Simulation summary

Formula; Case; Theory; Remark; log10 of the reverse rate constant in s⁻¹ at 250 °C
bare W(110) surface; "reaction HfCp2Me2 → Hf(C5H5)2Me* + Me* (HfCp2Me2 = bis(cyclopentadienyl)dimethylhafnium) at a full inhibitor layer of ethanol (bound by EtOH → C2H5O* + ½ H2; 6.7 per nm²), less one molecule per cell,, surface cell area 1.48 nm², p = 10 Pa"; transition-state theory on optB88-vdW//r²SCAN+rVV10; "not checked against measurements; a product has no bond to the surface, and might desorb; an unconfirmed saddle; the reference layer relaxed to a lower form; with estimated vibrations"; 2.3